At the rev-vdW-DF2 level, a 5-layer stack of WS2 in AbA CaC BcB CaC AcA stacking (sites lettered from the bottom, anions in capitals) (remark: not checked against measurements) shows a spacing between the facing atomic planes of layers 1 and 2 (from the bottom) of 3.051 Å, a spacing between the facing atomic planes of layers 2 and 3 (from the bottom) of 3.050 Å, a spacing between the facing atomic planes of layers 3 and 4 (from the bottom) of 3.050 Å and a spacing between the facing atomic planes of layers 4 and 5 (from the bottom) of 3.056 Å.